formula; space group; system; theory; result
Rh4AgIn5 intermetallic; P4/m; nonmagnetic calculation; r²SCAN; formation energy -0.40 eV/atom
Zn4Si10O23F2; C2; -; r²SCAN; "electronic permittivity 2.35; lowest optical vibration at Γ 40 cm⁻¹; highest vibration at Γ, with the longitudinal shift 1241 cm⁻¹"
MgGa2As2Se4; R-3m; -; r2SCAN+rVV10; "shear modulus 21 GPa; Young's modulus 53 GPa"
cesium indium arsenide (Cs3In13As10); R3m; temperature: 600, bands: hse06, carriers: holes, doping: 19; r2SCAN's bands fitted to HSE06's (with spin-orbit coupling); band gap of the bands used, in HSE06 with spin-orbit coupling 0.61 eV